tetragonal LaPdIn3 (No. 107); GGA-PBEsol; formation enthalpy -0.58 eV/atom
La2ZnGa (P4/mmm); TM; formation enthalpy -0.43 eV/atom